{"compound": "NaBaScSi2O7", "space_group": "P21/m", "method": "hybrid DFT (HSE06)", "calculated min. direct gap [eV]": 6.39}
{"compound": "HgBeTe2", "space_group": "I-42d", "method": "hybrid DFT (HSE06)", "calculated min. direct gap [eV]": 1.91, "calculated band gap with SOC [eV]": 1.59}
{"compound": "ZnWO4", "space_group": "P2/c", "method": "hybrid DFT (HSE06)", "calculated min. direct gap [eV]": 4.44, "calculated band gap with SOC [eV]": 4.41}
{"compound": "Th3AsN3", "space_group": "R3m", "method": "hybrid DFT (HSE06)", "calculated min. direct gap [eV]": 1.62}
{"compound": "GaVO3", "space_group": "P63/mmc", "method": "r2SCAN+U", "calculated min. direct gap [eV]": 1.34}
{"compound": "ZnBeSi2N4", "space_group": "I-4", "method": "hybrid DFT (HSE06)", "calculated min. direct gap [eV]": 4.97}
{"compound": "HgCd4S5", "space_group": "I-4", "method": "hybrid DFT (HSE06)", "calculated min. direct gap [eV]": 1.77}
{"compound": "calcite-type InBO3", "space_group": "R-3c", "method": "hybrid DFT (HSE06)", "calculated min. direct gap [eV]": 5.28}
{"compound": "TlYS2", "space_group": "R-3m", "method": "hybrid DFT (HSE06)", "calculated min. direct gap [eV]": 3.25}
{"compound": "MgHgCd2S4", "space_group": "I-42m", "method": "hybrid DFT (HSE06)", "calculated min. direct gap [eV]": 2.18, "calculated band gap with SOC [eV]": 2.17}
{"compound": "orthorhombic CaH2", "method": "hybrid DFT (HSE06)", "calculated min. direct gap [eV]": 4.87}
{"compound": "sulvanite-type Cu3TaSe4", "method": "hybrid DFT (HSE06)", "calculated min. direct gap [eV]": 2.98}